formula & system & theory & remark & result \\
\hline
gaseous ReOF5 & name: pentafluorooxorhenium & ωB97M-V without VV10//ωB97X-D3(BJ) & not checked against measurements & mean static electronic polarizability ⟨α⟩ 7.50 Å^3 \\
a-SiCN:H with 39 at.% H (modeled as Si36N22C28H54) & one NH3 molecule, at the diffusion bottleneck of one model cell, within a ring of 13 silicon, 10 carbon and 3 nitrogen atoms, centred 1.84 Å from the nearest atom of the undistorted glass, with a closest contact of 2.01 Å between H and H & r2SCAN+rVV10 & the glass is a bond-switching model & site-to-site jump distance across the barrier 5.8 Å; largest net atomic displacement in the glass network on barrier crossing 0.2 Å; hopping barrier for that one jump from its shallower minimum, using coarser settings 0.79 eV; energy barrier for that single jump from its lower-energy side at coarser settings 0.81 eV \\
amorphous MgSiO3 & reaction Mg-O + HF → Mg-F + H-O of one molecule with one Mg-O bond, at one 2.02 Å bond picked for a low product, with the attacked Mg bonded to 5 O, and the leaving O to 1 Si and 2 Mg at angles of 91° and 137° to the bond & r2SCAN+rVV10 & a learned potential made the glass; other bonds change too; rough, as the saddle's unstable mode wasn't resolved; a higher saddle may lie on the way; counted from a lower form of the glass & transition-state ΔZPE with respect to the free molecule and the bare glass 0.05 eV \\
non-crystalline Al2O3 with 7.2 surface OH groups per square nanometer & reaction O-H* + MoO2Cl2 → O-MoO2Cl* + HCl at a full inhibitor layer of HCOOH (bound by HCOOH + OH* → CHO2* + H2O; 4.5 per nm²), less one molecule per cell,, 1.11 nm² surface unit cell, gas-phase pressure of 10 Pa & transition-state theory on ωB97M-V//r2SCAN+rVV10 & not checked against measurements; one patch of a glass that a learned potential made; the slab has a lower form; with estimated vibrations & EA (Arrhenius) for volatile product desorption at 400 °C 0.35 eV; log10 of the first-order rate constant for desorption of the gaseous product in s⁻¹ at 400 °C 12.4 \\
GaN & defect pair of interstitial N and a Si substitutional on Ga, charge 0, Cs symmetry, local vibrational mode: the 5th highest of 11 & r²SCAN & may lie within the host's longitudinal optical band & ν_harm(¹⁵N) − ν_harm(¹⁴N) for isotopic substitution of the defect N -0.8 1/cm; harmonic vibrational frequency shift on substituting ³⁰Si for the defect's ²⁸Si -2.8 1/cm; Δω_harm (¹⁴N → ¹⁵N at an N site 1.79 Å from the defect Si) -5.5 1/cm \\
CCCCC* → CCCC* + C* on Al/Ir-terminated IrAl(110) & - & rev-vdW-DF2 & - & r‡(C–C), breaking bond 2.23 Å; magnitude of the imaginary vibrational wavenumber at the saddle point, slab kept rigid 305 1/cm; net Bader charge on the adsorbate in the activated complex -2.37 e; ZPE(TS) − ZPE(reactant state) -0.05 eV \\
gas-phase ion-pair formation e⁻ + nPrNH2 → CH3CH2CH2NH⁺ (rearranged) + H⁻ + e⁻ & parent molecule: propylamine & CCSD(T)//ωB97X-D3(BJ) & not checked against measurements & thermochemical threshold at 0 K 8.73 eV \\
dissociative attachment process e + ZrCl4(C2H4) → Cl + ZrCl3(C2H4)⁻ in the gas phase & - & PBE0-D3(BJ)//ωB97X-D3(BJ) & not checked against measurements & thermochemical threshold at 0 K 1.48 eV \\
Si(001)/SiO2/Hf0.5Zr0.5O2 stack & Si atom (bonded to 1 H at 1.49 Å and 3 Si at 2.37 to 2.43 Å; 0.5 Å into the Si from the Si/SiO2 interface at the channel's upper face) in a stack & PBEsol ΔSCF on HSE06 geometries & atoms' shifts narrowly missed their lab check; one small model of the interface; the frozen core made Si's shifts 12% too large in test molecules & Si 2p core-electron binding energy shift (ΔCEBE), with the average inside the silicon set to zero 0.19 eV; Si 2p binding-energy shift in the initial-state approximation, referenced to the mean line inside the silicon -0.02 eV; Si 2p final-state shift vs. the mean BE inside the Si layer 0.21 eV \\
isolated system of one neutral xenon atom and one neutral thallium atom & spin-polarized (unrestricted), lowest state found & scalar-relativistic Hartree-Fock & unlike r2SCAN's & difference between the numbers of majority- and minority-spin electrons at 0.45 Å 3; difference between the numbers of majority- and minority-spin electrons at 0.7 Å 5 \\
m-phase ZrO2 (P21/c) containing lanthanum at 12.5% and tantalum at 12.5% of all cations & zero external stress, random alloy modelled by one Zr24La4Ta4O64 SQS & r2SCAN+rVV10 & - & effective coordination number of lanthanum 6.6; average bond length lav of La 2.358 Å; effective coordination number of zirconium 6.6; average bond length lav of Zr 2.149 Å; effective coordination number of tantalum 6.4; average bond length lav of Ta 2.045 Å \\
non-crystalline InGaZnO4 with 6.9 surface OH per nm² & reaction O-H* + Ti(NMe2)4 → O-Ti(NMe2)3* + HNMe2 (first ligand exchange), 1.16 nm² simulation cell & rev-vdW-DF2//r2SCAN+rVV10 & not checked against measurements; one patch of a glass that a learned potential made; other bonds change too & net reaction energy including product desorption, from separated reactants to separated products -2.01 eV; product-complex energy relative to the separated reactants (products adsorbed, not yet desorbed) -2.51 eV; product desorption energy 0.50 eV \\
gas-phase reaction e + MoI → I⁺ + Mo + 2e & - & PBE0-D3(BJ)//ωB97X-D3(BJ) & not checked against measurements; includes a large, rough spin-orbit shift & thermochemical threshold at 0 K 12.96 eV \\
amorphous SiO2 with an amorphous Al2O3 overlayer & O atom (bonded to 2 Al at 1.74 to 1.75 Å with an angle of 107°; 3.7 Å from the defect's centre; 5.4 Å into the amorphous Al2O3 from the interface) at interstitial H (charge -1; 5.4 Å into the amorphous Al2O3 from the interface) in a stack & r2SCAN ΔSCF on HSE06 geometries & atoms' shifts narrowly missed their lab check; one small model of the interface; includes a wider rearrangement of the stack; atoms move off their sites & ΔBE (O 1s, same atom, with defect minus without) -0.25 eV \\
am-In2O3 & O atom (bonded to 4 In at 2.22 to 2.38 Å), defect-free, melt-quenched sample 1 & LAK on r2SCAN geometries & such values missed their lab check; a learned potential made the glass & ¹⁷O quadrupole coupling constant (C_Q) -2.15 MHz \\
orthorhombic WB & - & r2SCAN + Boltzmann transport & this method missed its lab check & EMFP at 295 K, ∥ a (ρλ product / phonon-limited resistivity) 5.47 nm; electron mean free path in the b direction at 295 K, as the ρλ product over the electron-phonon resistivity 6.29 nm; electron mean free path λ along c at 295 K, from the ρλ product and the phonon-limited resistivity 5.10 nm; a-axis electron mean free path at 295 K (current-weighted average) 5.95 nm; λe along b (current-weighted, T = 295 K) 6.97 nm; current-weighted electron MFP along c at 295 K 6.05 nm \\
reaction N2H4* → 2 NH2* on Mo(110) precovered with 1.7 PhEt per nm² & 1.75 nm² cell, PhEt: ethylbenzene & harmonic transition-state theory on RPBE//rev-vdW-DF2 & the search may have missed a lower arrangement of the layer; any barrier to entering the layer is left out & decadic logarithm of the reactive sticking coefficient at 300 °C in the absence of blocking by the layer -3.3 \\
antifluorite Ir2P & - & rev-vdW-DF2 & - & ω_max (no LO–TO splitting) 420 1/cm; zero-point vibrational energy (ZPVE) 0.037 eV per atom; vibrational entropy S_vib(298 K), per mol f.u. 93.9 J/(mol K) \\
adsorbed OH on clean NiAl(110) & intact molecule, surface coverage 1.08 nm^-2 & vdW-DF2 & the same calculation in r2SCAN+rVV10 missed its lab check & Ead (negative values indicate attraction to the surface) -3.53 eV \\
reaction TaNI* → TaN* + I* on N-terminated ε-TaN(10-11) & - & r2SCAN+rVV10//rev-vdW-DF2 & the same calculation in rev-vdW-DF2 missed its lab check & barrier height from the adsorbed reactant to the transition state 0.25 eV \\
aqueous cleavage of the Si-Si bond of Si(OH)3-SiH2CH3 (a cluster model of carbon-doped silicon) by OH⁻ & explicit solvation by 3 further H2O, 1 mol dm⁻³ etchant, by an associative mechanism & ωB97M-V/C-PCM//B3LYP-D4 & this method missed its lab check & ΔG(separated reactants → reactant complex) at 25 °C -12.2 kJ mol⁻¹; first transition-state free energy referenced to the reactants at infinite separation (silicon–oxygen bond formation, 25 °C) 31.3 kJ mol⁻¹; ΔG(separated reactants → intermediate adduct) at 25 °C 17.1 kJ mol⁻¹; free energy of the second transition state (Si–Si bond breaking with hydrogen transfer) with respect to the isolated reactants at 25 °C 31.0 kJ mol⁻¹; ΔG of the product complex vs. separated reactants (25 °C) -124.7 kJ mol⁻¹ \\
alpha-quartz SiO2 & Te substitutional on O, lowest-energy configuration for each charge state & HSE06 & not checked against measurements & change in defect formation energy at -1.5% volumetric strain under hydrostatic deformation, charge state 0 160 meV; change in defect formation energy at +1.5% volumetric strain under hydrostatic deformation, charge state 0 -152 meV; E_form(ε_biax = -2%) − E_form(ε_biax = 0), (001) plane, q = 0 423 meV; E_form(ε_biax = +2%) − E_form(ε_biax = 0), (001) plane, q = 0 -374 meV; change in defect formation energy at -1% strain under uniaxial stress along [100] for charge state 0, most favorable orientation 70 meV; change in defect formation energy at +1% strain under uniaxial stress along [100] for charge state 0, most favorable orientation -140 meV \\
isolated system of one neutral zirconium atom and one neutral gold atom & spin-polarized (unrestricted), lowest state found & scalar-relativistic CCSD(T) & unlike r2SCAN's & difference between the numbers of majority- and minority-spin electrons at 1 Å 1; difference between the numbers of majority- and minority-spin electrons at 2 Å 1 \\
loss of one H from SiH2OC(CH3)(CHC(CH3)(O))* to form SiHOC(CH3)(CHC(CH3)(O))* and H* on mixed Ni/Si-terminated NiSi(111) & - & rev-vdW-DF2 & not checked against measurements & energy change of the surface reaction, each species adsorbed on its own -0.32 eV \\